{"compound": "SmPtGa", "space_group": "Pnma", "method": "r²SCAN", "G-modulus [GPa]": 31, "E [GPa]": 84}
{"compound": "CoB", "space_group": "Pnma", "method": "r²SCAN", "G-modulus [GPa]": 164, "E [GPa]": 422}
{"compound": "RuNb", "space_group": "P4/mmm", "method": "r²SCAN", "G-modulus [GPa]": 59, "E [GPa]": 164}
{"compound": "HfSr2O4", "space_group": "Pbam", "method": "r²SCAN", "G-modulus [GPa]": 63, "E [GPa]": 161}
{"compound": "BeTe", "space_group": "F-43m", "method": "r2SCAN+rVV10", "G-modulus [GPa]": 43, "E [GPa]": 104}
{"compound": "Mn3Hf2Si", "space_group": "P63/mmc", "method": "r²SCAN", "G-modulus [GPa]": 104, "E [GPa]": 238}
{"compound": "Al2Co15Y2", "space_group": "R-3m", "method": "r²SCAN", "G-modulus [GPa]": 64, "E [GPa]": 169}
{"compound": "huntite-type SmAl3B4O12", "method": "r2SCAN+rVV10", "G-modulus [GPa]": 88, "E [GPa]": 231}
{"compound": "Th2NiC2", "space_group": "I4/mmm", "method": "r2SCAN+rVV10", "G-modulus [GPa]": 56, "E [GPa]": 148}
{"compound": "In2RhSi2", "space_group": "C2/m", "method": "r²SCAN", "G-modulus [GPa]": 26, "E [GPa]": 71}
{"compound": "GaLaBaO4", "space_group": "P212121", "method": "r²SCAN", "G-modulus [GPa]": 49, "E [GPa]": 128}
{"compound": "V7O13", "space_group": "P-1", "method": "r2SCAN+U", "G-modulus [GPa]": 94, "E [GPa]": 245}
{"compound": "Sm2Pt3Ga5", "space_group": "Ibam", "method": "r²SCAN", "G-modulus [GPa]": 40, "E [GPa]": 108}
{"compound": "WZr4N4", "space_group": "I4/m", "method": "r²SCAN", "G-modulus [GPa]": 151, "E [GPa]": 378}
{"compound": "Hf4ZrN5", "space_group": "I4/m", "method": "r²SCAN", "G-modulus [GPa]": 162, "E [GPa]": 407}
{"compound": "hcp Mg", "space_group": "P63/mmc", "method": "r²SCAN", "G-modulus [GPa]": 22, "E [GPa]": 55, "experiment": "shear modulus 16.6 GPa (hcp), Young's modulus 44.8 GPa (298 K)"}